Within TASK, Sn2SeTe [Pmmn] (on the lattice of Pb2SeTe) is found to have an electronic DOS in a window of about ±0.2 eV centered on the Fermi energy of 0.016 states/eV per atom.